Calculated properties

compound; symmetry; functional; remark; ΔE_mix vs. P4/mmm IrCo2Al3 and P4/mmm IrCo2Ga3 [meV/atom]
AlCo2Ga2Ir; I4mm; HSE03; doubtful; 4.168
ordered IrCo2Al0.5Ga2.5; I4/mmm; LDA; doubtful: it includes the strain energy of another functional's geometry; 11.56
Al2Co2GaIr; I4/mmm; HSE; doubtful; 12.13